Simulation summary

formula; symmetry; system; method; remark; result
Pd2In3 intermetallic; P-3m1, #164; -0.8% biaxial strain parallel to (0001); HSE03; -; wavenumber of the lowest-lying optical phonon at the Brillouin zone centre (negative if imaginary) 89.58 cm^-1
calcium iron silicide CaFe2Si2; I4/mmm, #139; uniaxial [100] strain of +2%; SCAN+rVV10; -; magnetization M 0.78 μB/atom
MnCo4 intermetallic; I4/m, #87; -; DFT (PBEsol); doubtful; "elastic tensor component C13 146.2 GPa; elastic tensor component C33 315.2 GPa; elastic tensor component C44 201.3 GPa; maximum phonon frequency at Γ (simulation cell) 255.1 cm^-1; maximum atom-resolved spin moment 1.833 μ_B; Poisson's ratio ν_H in the Hill approximation 0.219"
Ca2CdIBr5; Cm, #8; uniaxial [010] strain of +1.2%; r2SCAN+D3(BJ); -; wavenumber of the lowest-lying optical phonon at the Brillouin zone centre (negative if imaginary) 31.90 cm^-1
InCu intermetallic; P63/mmc, #194; under 20 GPa; SOGGA; -; "near-Fermi-level density of states (DOS, window half-width ≈ 0.2 eV) 0.392 states/eV per atom; avg. Fermi velocity v_F 10.97 10⁵ m/s"
Ca2OSe; I-42d, #122; -; HSE06 hybrid DFT; -; formation enthalpy -2.40 eV/atom
Mg2PbGePAs3; P1, #1; -; DFT (PBEsol); -; computed band gap 0.43 eV
MnZnSn; P4/nmm; -; HSE06 hybrid DFT; not the ground state; wavenumber of the lowest-lying optical phonon at the Brillouin zone centre (negative if imaginary) 68.50 cm^-1
In5GaP5As; P3m1, #156; -1% biaxial strain parallel to (11-20); r2SCAN meta-GGA; -; "cell length a 4.124 Å; unit cell dimension c 20.16 Å; theoretical density 4.846 g/cm³; average nearest-neighbor distance 2.500 Å; shortest bond length from As to its first coordination sphere 2.575 Å; longest As bond length in the first coordination shell 2.611 Å"
Hf2Ta2Al3 intermetallic; P6/mmm, #191; -; r2SCAN meta-GGA; -; atomic volume 17.6 Å3/atom
YMnAl2 intermetallic; Cmcm, #63; -; DFT (PBEsol); -; formation enthalpy -0.30 eV/atom
Ir2AlGa intermetallic; Fm-3m, #225; in the unit cell of Ir2ZnGa; MS0; -; "near-Fermi-level density of states (DOS, window half-width ≈ 0.2 eV) 0.399 states/eV per atom; avg. Fermi velocity v_F 3.619 10⁵ m/s"